Calculated properties

1. diffusion of the pair of substitutional Si and a vacancy on Ti sites along the Σ13 (510)[001] symmetric tilt grain boundary in rock-salt TiN: DFT-PBEsol (remark: not checked against measurements; not relaxed in its magnetic state) E_segr vs the same defect in bulk TiN (<0 = bound) -1.20 eV